Computed values

Crystal & Case & Method & Remark & E_t − E_v (+2/+1), a-In2O3 [eV] \\
\hline
V_O + S near the interface of a-HfO2 on a-In2O3 & a-HfO2 side of interface 1, d = 5.4 Å & r2SCAN & one site in one model; one charge is only metastable; the same calculation in HSE06 missed its lab check & 1.30 \\